Simulation summary

formula  system  theory  remark  log10 of the reverse reaction rate per site in s⁻¹ at unit coverages and 300 °C
reaction Rh(MeCp)(chd)* + O* → Rh(chd)* + cyclo[C(CH3)(O)CHCHCHCH]* on Rh(100)  chd: 1,3-cyclohexadiene  harmonic transition-state theory on rev-vdW-DF2  this method missed its lab check on barriers; the path may rise further; only an estimate, as no saddle converged  -8.6